DFT results

[GGA-PBEsol] ordered Mg₀.₂₅Zn₀.₇₅O (Cm): electron effective mass = 0.20 electron masses
[PBE+D3(BJ)] ScSbSeTe₂ (P2₁/m): electron effective mass = 0.63 electron masses
[r²SCAN] YSc2Al2N5 (R3m): electron effective mass = 0.33 electron masses
[GGA-PBE] Sc₅Al₂N₇ (R3̄m) (remark: doubtful: the gap is so narrow that the bands may be inverted): electron effective mass = 0.30 electron masses